First-principles data

* PdSb2 (palladium diantimonide) [Pnnm]: HSE compression modulus 96 GPa
* MgSnP2 [I-42d]: r²SCAN compression modulus 63 GPa
* FeGaLa2O6 [R-3]: PET-OMat-S (machine-learned potential) (remark: not the ground state) compression modulus 156 GPa
* LaAg2As2 [P-3m1]: HSE compression modulus 72 GPa
* Ta4SiC2As [P-6m2]: PET-OMat-S (machine-learned potential) compression modulus 209 GPa
* Ga2ScLa [P4/mmm]: HSE compression modulus 67 GPa
* RuBaP [P4/nmm]: GGA-PBEsol compression modulus 37 GPa
* CaZrCl6 [Fm-3m]: GGA-PBEsol compression modulus 30 GPa
* AgPt2Ir [Pmmm]: vdW-DF-cx compression modulus 238 GPa
* Hf4BN3 [Pm-3m]: PET-OMAD-S (machine-learned potential) compression modulus 235 GPa
* CoV2 [I4/mcm]: PET-OMat-S (machine-learned potential) compression modulus 203 GPa
* Mo2Ti [Cmmm]: HSE compression modulus 217 GPa
* Al2Hf4CN [P-3m1]: PET-MAD-S 1.6 (machine-learned potential) compression modulus 141 GPa
* MgScCo2Ni2 [Imm2]: GGA-PBEsol compression modulus 150 GPa
* CuAl3As2Se2 [P-4m2]: PET-OMat-S (machine-learned potential) compression modulus 65 GPa
* ZnCu2GeTeS3 [Cm]: SevenNet-0 (machine-learned potential) compression modulus 59 GPa
* CdPt5 [C2/m]: GGA-PBEsol compression modulus 244 GPa
* Sc2O2Te [P-3m1]: GGA-PBEsol compression modulus 120 GPa
* V2Ir3In [P4/mmm]: MACE-MPA-0 (machine-learned potential) compression modulus 217 GPa
* ZrCuIn [P63mc]: HSE compression modulus 107 GPa
* Zn6GeO8 [Fm-3m]: rigid-ion Morse (force field) compression modulus 163 GPa
* PdTiSi [P-62m]: GGA-PBEsol compression modulus 182 GPa
* YFI2 [P63/mmc]: LDA compression modulus 35 GPa
* In2AgNb [P4/mmm]: HSE compression modulus 114 GPa
* AgCuRbFrTe2 [C2/m]: PET-MAD-S 1.6 (machine-learned potential) compression modulus 26 GPa
* Al2Ga3In2P7 [R3m]: PET-MAD-S 1.6 (machine-learned potential) compression modulus 74 GPa
* InAuSe2 [P1]: GGA-PBEsol compression modulus 24 GPa
* IrSbTe [P213]: GGA-PBEsol compression modulus 140 GPa
* GaSr2BaO [P4/mmm]: SOGGA compression modulus 41 GPa
* Hf3WC4 [Pm-3m]: GAM compression modulus 263 GPa
* Ga4Al2As3Sb3 [P3m1]: GGA-PBEsol compression modulus 60 GPa
* K2MgCdSb2 [P-4m2]: PET-OMAD-S (machine-learned potential) compression modulus 23 GPa